Calculated properties

monoclinic sodium lithium cerium sulfide (NaLi₂Ce₃S₆) (space group No. 12) by DFT (PBEsol) → average distance d_avg from Na to the 6 nearest atoms 2.837 angstrom, average distance d_avg from Li to the 6 nearest atoms 2.783 angstrom